C7H10O5 (P21, No. 4), pressurized to 3 GPa; MS-PBEl; calculated minimum direct energy gap: 4.911 eV
C5FeO5 (C2/c), at 3 GPa; rVV10; calculated minimum direct energy gap: 3.273 eV
LiCuZnHfS4 (P222, No. 16), +2% [010] uniaxial strain, lateral dimensions fixed; HSE06; calculated minimum direct energy gap: 2.683 eV; reciprocal of the direction-averaged inverse hole effective mass: 1.393 m₀; ΔE vs. the undeformed cell: 1.420 meV per atom; tension-positive uniaxial stress: 1.305 GPa
C7H6Bi2 (P21, No. 4); GW (G0W0 from PBEsol); calculated minimum direct energy gap: 2.459 eV
MgGa2HfN4 (P2/m, No. 10), at the lattice parameters of MgSc2HfN4; HSE06; calculated minimum direct energy gap: 2.647 eV; median optical transition energy E_med: 6.869 eV
tetragonal zircon BiVO4 (I41/amd), +2.25% uniaxial strain along [001], other dimensions held; TASK; calculated minimum direct energy gap: 3.320 eV
Ag2ZnSnS3Te (Cm); MN15; calculated minimum direct energy gap: 2.309 eV
GeIBr2 (C2/m, No. 12), pressurized to 1 GPa; rev-vdW-DF2; calculated minimum direct energy gap: 1.902 eV
Sr2CaBr6 (C2/m), -0.75% uniaxial strain along [001]; HSE06+D3; calculated minimum direct energy gap: 5.466 eV; ΔE vs. the undeformed cell: 0.158 meV per atom; tension-positive uniaxial stress: -0.227 GPa
HfSn3S7Se (R3m), -2.4% biaxial strain in the (0001) plane, other dimensions held; M06-2X; calculated minimum direct energy gap: 3.991 eV
PbTaNO2 (Imma, No. 74), at the lattice parameters of BaTaNO2; HSE06; calculated minimum direct energy gap: 1.772 eV; reciprocal of the direction-averaged inverse hole effective mass: 0.374 m₀
C5H12Cl2N4OZn (P-1, No. 2), pressurized to 6 GPa; rVV10; calculated minimum direct energy gap: 4.076 eV
Br (C2/m, No. 12); r²SCAN+D3(BJ); calculated minimum direct energy gap: 0.603 eV
VS2H (R3m, No. 160), +2% uniaxial deformation along [1-100]; r²SCAN-L; calculated minimum direct energy gap: 2.125 eV
Cs2InBiI6 (Fm-3m, No. 225); GW (G0W0 from r²SCAN); calculated minimum direct energy gap: 0.963 eV
Cd3Pb2Se5 (Imm2, No. 44); HSE06; calculated minimum direct energy gap: 2.383 eV
AgAuAl2O4 (P-6m2, No. 187); ωB97X; calculated minimum direct energy gap: 6.912 eV
CuHg2AlSe4 (Cm, No. 8); r2SCAN (remark: doubtful: the gap is so narrow that the bands may be crossed or inverted); calculated minimum direct energy gap: 0.018 eV
brookite TiO2 (Pbca, No. 61), sheared by +3.6% between the [001] and [100] axes; GFN1-xTB (tight binding); calculated minimum direct energy gap: 2.120 eV [measured: unstrained TiO2 (brookite, Pbca): band gap = 3.0 eV]
MgLa2HfO6 (R-3, No. 148), at the lattice parameters of MgLa2GeO6; GW (G0W0 from HSE06); calculated minimum direct energy gap: 7.071 eV
Ca2TiSnPN3 (Pm), +2.4% biaxial strain in the (001) plane, other dimensions held; HSE06; calculated minimum direct energy gap: 0.799 eV; ΔE vs. the undeformed cell: 12.72 meV per atom; mean in-plane stress (negative in compression): 5.576 GPa
Kr (Fm-3m, No. 225), pressurized to 4.5 GPa; HSE06+D3; calculated minimum direct energy gap: 9.051 eV [measured: Kr (solid, Fm-3m) at ambient pressure: band gap = 11.7 eV (from Wannier series limit, n=2 and 3 lines, optical exciton series)]
MgRh2S4 (Fd-3m, No. 227), at the lattice parameters of MnRh2S4; GW (G0W0 from HSE06); calculated minimum direct energy gap: 2.054 eV
In3GaAs3Sb (Amm2, No. 38); M08-HX (remark: doubtful: differences from other cells or methods may come from unequal k-meshes, smearings or other settings); calculated minimum direct energy gap: 2.768 eV